one Sr atom on free-standing monolayer 1T-ZrS2 with one S vacancy in the upper face, where it lands from above by r²SCAN+rVV10 → Bader charge of Sr 1.46 e, shortest Sr-S distance 2.89 angstrom, shortest Sr-Zr distance 3.63 angstrom
baddeleyite (ZrO2), Sr_Zr-V_O associate, charge 0, on the O site with 3 Zr at 2.05 to 2.16 Å, atom: Sr with 7 O at 2.28 to 3.07 Å, part of the defect by r2SCAN meta-GGA → ground-state Bader charge of Sr 1.59 e